compound, symmetry, case, functional, lowest optical phonon at the zone centre (negative if imaginary) [cm⁻¹]
Ta2As3P, Cm, -, PBE, 123.5
SnSi3, R3m, +0.5% uniaxial strain along [11-20], PET-OMAD-S (machine-learned potential), 63.16
Zn3SeTe2, P3m1, -, PET-OMAD-S (machine-learned potential), 38.48
ZrCo3B2, P6/mmm, +2% [11-20] uniaxial strain, PET-OMAD-S (machine-learned potential), 144.8
ordered AlP0.5Sb0.5, P3m1, -1.5% [11-20] uniaxial strain, PBEsol+D3, 58.82
α-Ti, P63/mmc, "+1.5% uniaxial strain along [1-100], other dimensions held", MEAM (force field), 169.5
Sn3HfTi2O9, P4mm, -, PBE, -41.51
Sc2AgTiN4, P-6m2, -, PET-MAD-S 1.6 (machine-learned potential), 93.39
rhombohedral barium metatitanate, -, -0.8% (10-10) biaxial strain, rigid-ion Morse (force field), 191.4
ordered W0.5Mo0.5S2, -, 2D sheet, r2SCAN, 146.1
HfSnO4, Cmmm, "-1.5% strain along the [010] axis, no transverse cell relaxation", LDA, 73.04
ordered Si0.5Ge0.5, P63mc, -4.5% (0001) biaxial strain, PET-OMat-S (machine-learned potential), 51.20